[PBE] Zr₂BC (R3̄m): density of states within about 0.4 eV of the Fermi energy = 0.391 states/eV per atom
[r²SCAN] NbMoSe2Te2 (P-6m2), Ta substituting for Nb, 1 in 4 (remark: doubtful): density of states within about 0.4 eV of the Fermi energy = 0.405 states/eV per atom
[LDA] InBP₂ (R3m), neutral hydrogen interstitial defect, 28-site supercell: density of states within about 0.4 eV of the Fermi energy = 0.178 states/eV per atom
[RPBE] MoN (P6₃/mmc), neutral nitrogen monovacancy, 32-site supercell: density of states within about 0.4 eV of the Fermi energy = 0.448 states/eV per atom
[optB88-vdW] NbTi₃O₈ (Cmmm), neutral oxygen monovacancy (site 3 of 3), 24-site supercell: density of states within about 0.4 eV of the Fermi energy = 0.454 states/eV per atom
[SCAN] Al, neutral oxygen interstitial defect, 27-site supercell: density of states within about 0.4 eV of the Fermi energy = 0.359 states/eV per atom
[r2SCAN+rVV10] ZrMoS₄ (Pmma): density of states within about 0.4 eV of the Fermi energy = 0.498 states/eV per atom
[rev-vdW-DF2] RuFeCl₆ (P3̄1m), neutral iron self-interstitial, 24-site supercell: density of states within about 0.4 eV of the Fermi energy = 0.917 states/eV per atom, spin polarization near the Fermi level = -43.29 %, net spin magnetic moment per cell = 18.78 μB, maximum atom-resolved spin moment = 3.572 μB
[PBE] Sc₃TiN₄ (Pm3̄m) (remark: doubtful): density of states within about 0.4 eV of the Fermi energy = 0.171 states/eV per atom, ScN–TiN mixing energy (Fm3̄m endmembers as reference) = 16.30 meV atom⁻¹
[PBE] Hf₂TaNbN₄ (P3m1), neutral nitrogen monovacancy (next to 3 Hf and 3 Ta), 32-site supercell: density of states within about 0.4 eV of the Fermi energy = 0.310 states/eV per atom
[r²SCAN] HfTiNbN3 (C2): density of states within about 0.4 eV of the Fermi energy = 0.357 states/eV per atom
[optB88-vdW] NbRu₂Al (Fm3̄m), substitutional zinc on the aluminum site, substituted fraction x = 1/8: density of states within about 0.4 eV of the Fermi energy = 0.266 states/eV per atom
[LDA] FeMo₂Ni₂ (C2/m) (remark: not the ground state): density of states within about 0.4 eV of the Fermi energy = 0.904 states/eV per atom, spin polarization near the Fermi level = -2.54 %, maximum atom-resolved spin moment = 1.983 μB
[RPBE] NiSi₂ (Fm3̄m): density of states within about 0.4 eV of the Fermi energy = 0.296 states/eV per atom
[PBE] RhAl₃ (P4/mmm), substitutional zinc on the rhodium site, substituted fraction x = 1/8: density of states within about 0.4 eV of the Fermi energy = 0.402 states/eV per atom
[PBEsol] Be3Cu (C2/m), neutral Be vacancy (site 2 of 3), 24-atom cell: density of states within about 0.4 eV of the Fermi energy = 0.163 states/eV per atom
[r²SCAN] Cu₆SeS₅ (P3m1): density of states within about 0.4 eV of the Fermi energy = 0.323 states/eV per atom
[revTPSS] NbWS3Te (P3m1) (remark: doubtful): density of states within about 0.4 eV of the Fermi energy = 0.479 states/eV per atom
[PBE] In₂Te₂S, two-dimensional crystal: density of states within about 0.4 eV of the Fermi energy = 0.345 states/eV per atom
[LDA] TaInS₂ (P3m1): density of states within about 0.4 eV of the Fermi energy = 0.346 states/eV per atom
[GFN1-xTB (tight binding)] WNbS₂Se₂ (P3m1), neutral lithium interstitial defect, 24-site supercell: density of states within about 0.4 eV of the Fermi energy = 0.397 states/eV per atom
[GFN1-xTB (tight binding)] Ge₃C (R3m): density of states within about 0.4 eV of the Fermi energy = 0.115 states/eV per atom
[r²SCAN] Hf₃W₃C₅ (Cm), neutral carbon monovacancy (site 2 of 3), 33-site supercell: density of states within about 0.4 eV of the Fermi energy = 0.330 states/eV per atom
[PBE+rVV10L] SnGeSe4 (P-3m1) (remark: doubtful): density of states within about 0.4 eV of the Fermi energy = 0.244 states/eV per atom